{"formula": "hexagonal zirconium monotelluride", "sg": "P-6m2, no. 187", "case": "Ca_Zr, site fraction 1/18", "xc": "rMS-RPBEl", "density of states within about 0.4 eV of the Fermi level [states/eV per atom]": 0.411}